First-principles data

At the r²SCAN level, CoSeS (Pmn2_1, #31) shows a log moment slope with log volume of 1.02 and a hydrostatic bulk modulus of 108 GPa.

According to r²SCAN, Fe3Zr2Ge (P6_3/mmc, #194) has a log moment slope with log volume of 1.71 and a hydrostatic bulk modulus of 134 GPa.